With PBEsol ΔSCF on r2SCAN+rVV10 geometries, we obtain for an N atom (in a molecule with no bond to the surface; bonded to H and 2 Si; accepting an H bond from O, donating an H bond to O) of intact adsorbed SiMe3(NHSiMe3) on am-InGaZnO₄ with a surface OH concentration of 6.9 per nm² (coverage 0.86 per nm²) (remark: not checked against measurements; one small patch, and a learned potential made the glass; the surface is metastable, as it has a lower form) a core-level N 1s binding-energy shift (relative to N bonded to H and 2 Si in gaseous SiMe3(NHSiMe3)) of -0.59 eV. With HSE06, we obtain for monoclinic (P21/c) HfO2 with In on 6.25% of the cation sites and Nb on 6.25% of the cation sites (stress-free, one quasi-random Hf28In2Nb2O64 cell) an ε_r^S (static, mean) of 18.1, a smallest principal value of ε_r^S (static) of 14.9, an intermediate principal clamped static permittivity ε^S of 18.9 and a maximum principal value of the clamped static dielectric tensor (constant strain) of 20.5. Calculations on vacant O site in amorphous In–Ga–Zn oxide (In:Ga:Zn = 1:3:2) (168-atom sample no. 1) with r2SCAN + transition-state theory (remark: a learned potential made the glass; not checked against measurements; corrected for the glass's own relaxation) yield a log10 diffusion coefficient (cm²/s) of the defect with charge +2 at T = 100 °C of -21.2, a log10 diffusion coefficient (cm²/s) of the defect with charge +2 at T = 200 °C of -17.0, a log10 diffusion coefficient (cm²/s) of the defect with charge +2 at T = 300 °C of -14.3 and a log10 diffusion coefficient (cm²/s) of the defect with charge +2 at T = 400 °C of -12.5. Calculations on the gas-phase reaction C6H5NH2 + Si(OH)(OSiH3)3 → H2O + Si(OSiH3)3(NHC6H5) (second reactant: a molecular model of a lone silanol; surface modeled: silica) with transition-state theory with Eckart tunneling on r2SCAN-D4//ωB97X-D3(BJ) (remark: not checked against measurements) yield a log10 of the high-pressure-limit rate constant (cm³ molecule⁻¹ s⁻¹) at 100 °C of -33.1, a log10 of the high-pressure-limit rate constant (cm³ molecule⁻¹ s⁻¹) at 200 °C of -29.9, a log10 of the high-pressure-limit rate constant (cm³ molecule⁻¹ s⁻¹) at 300 °C of -27.8 and a log10 of the high-pressure-limit rate constant (cm³ molecule⁻¹ s⁻¹) at 400 °C of -26.3.